Computed values

single interstitial Ge atom in a-Ti42Si8N50, largest-void insertion with ionic relaxation, mean of the per-site values
functional: RPBE on r2SCAN geometries
remark: the same calculation in r2SCAN missed its lab check; a learned potential made the glass; the glass settled further at some sites; other atoms move most in some hops; single hops understate the barrier to diffusion
activation energy of the lowest-barrier elementary jump: 1.56 eV

an extra Cu atom in amorphous W4N, relaxed from the largest voids, mean over sites
functional: r2SCAN
remark: this method missed its lab check; a learned potential made the glass; single hops understate the barrier to diffusion
activation energy of the lowest-barrier elementary jump: 1.59 eV

an extra Au atom in amorphous Ru46W28N26, relaxed from the largest voids, mean over sites
functional: PBEsol on r2SCAN geometries
remark: the same calculation in r2SCAN missed its lab check; a learned potential made the glass; other atoms move most in some hops; the glass settled further at some sites; single hops understate the barrier to diffusion
activation energy of the lowest-barrier elementary jump: 2.00 eV
saddle-point solution energy of the lowest-barrier hop vs. bulk Au: 2.95 eV

single interstitial Ga atom in a-Ru37Ta37N26, largest-void insertion with ionic relaxation, mean of the per-site values
functional: r2SCAN
remark: this method missed its lab check; a learned potential made the glass; other atoms move most in some hops; single hops understate the barrier to diffusion
activation energy of the lowest-barrier elementary jump: 1.33 eV
saddle-point solution energy of the lowest-barrier hop vs. bulk Ga: 2.11 eV

single interstitial Mg atom in a-W36Si14N50, largest-void insertion with ionic relaxation, mean of the per-site values
functional: r2SCAN
remark: this method missed its lab check; a learned potential made the glass; other atoms move most in some hops; some hops don't start from their lowest state; single hops understate the barrier to diffusion
activation energy of the lowest-barrier elementary jump: 1.28 eV
saddle-point solution energy of the lowest-barrier hop vs. bulk Mg: -0.38 eV